Calculations on a freestanding (011)-oriented HfO₂ thin film 8 cation layers thick, cut from the ferroelectric orthorhombic Pca2_1 phase (polar axis c, with 5 H2O taken up on each face per 37 Å² cell) with PBEsol on r2SCAN+rVV10 geometries (remark: the same calculation in r2SCAN+rVV10 missed its lab check; includes the effect of the field from its faces' net charge; the bare film is only metastable) yield an energy change from the bare film (per H2O taken up, negative if favorable) of -1.157 eV.